First-principles data

crystal & symmetry & system & experiment & method & remark & energy of formation [eV per atom] \\
\hline
HgSeTe$_2$Zn$_2$ & I$\bar{4}$m2 & - & - & PBE & - & -0.40 \\
CuS$_2$Sn & P4mm & - & - & LDA & - & -0.25 \\
Cl$_2$Mg & - & 2D sheet & - & PBE & - & -1.83 \\
ordered KCd$_{0.5}$Zn$_{0.5}$P & P$\bar{6}$m2 & - & - & PET-MAD-S 1.6 (machine-learned potential) & - & -0.52 \\
N$_3$Nb$_2$Ta & P2/m & - & - & PET-OMat-S (machine-learned potential) & - & -0.92 \\
BaMn$_2$P$_2$ & I4/mmm & - & - & r2SCAN & doubtful: it includes the strain energy of another functional's geometry & -0.80 \\
NaLiClI & P4/mmm & - & - & revPBE & - & -1.58 \\
C$_2$SbTa & R3m & - & - & PBE+D3(BJ) & - & 0.60 \\
Ag$_4$Au & Ccce & - & - & PBEsol & - & 0.21 \\
S$_2$Se$_2$VW & P$\bar{6}$m2 & - & - & PBE+D3(BJ) & - & -0.81 \\
HfMg$_4$N$_4$ & P$\bar{4}$3m & - & - & PET-OMAD-S (machine-learned potential) & - & -0.84 \\
Ba2ZrNbO6 & P4/mmm & - & - & vdW-DF-C09 & doubtful: it includes the strain energy of another functional's geometry & -3.52 \\
Ag$_3$Pd$_3$Sn$_2$ & P$\bar{6}$m2 & - & - & MACE-MPA-0 (machine-learned potential) & - & -0.25 \\
Pb$_3$Si & P$\bar{4}$m2 & - & - & PBEsol & - & 0.42 \\
Hf2Zr3N5 & R-3m & - & - & PBE & - & -1.71 \\
MoO$_6$Te & - & 2D sheet & - & PBE & doubtful: it includes the strain energy of another functional's geometry & -1.18 \\
ZnSO4 & Pnma & - & formation enthalpy -982.8 kJ/mol (orthorhombic, 298 K) & PBE+D3(BJ) & doubtful: it includes the strain energy of another functional's geometry & -1.43 \\
SnSi3O8 & C2 & - & - & r2SCAN & doubtful: it includes the strain energy of another functional's geometry & -2.55 \\
C$_2$HfSi & P3m1 & - & - & MACE-MPA-0 (machine-learned potential) & doubtful: it relaxed to a cell whose proportions differ from the given one's by over 8% & -0.08 \\
Ba$_5$Bi$_3$ & P6$_3$/mcm & - & - & PET-OMAD-S (machine-learned potential) & - & -0.91 \\
ordered Sn$_{0.25}$Ge$_{0.25}$Si$_{0.5}$O$_2$ & Pmmm & - & - & r²SCAN+rVV10 & doubtful: it includes the strain energy of another functional's geometry & -2.36 \\
Hf2ZrMoSi4 & Pmmm & - & - & PW91 & doubtful: it includes the strain energy of another functional's geometry & -0.33 \\
WReSe4 & P-6m2 & - & - & LDA & doubtful: it includes the strain energy of another functional's geometry & -0.34 \\
GaAl6Sb7 & R3m & - & - & PBEsol & doubtful: it includes the strain energy of another functional's geometry & -0.09 \\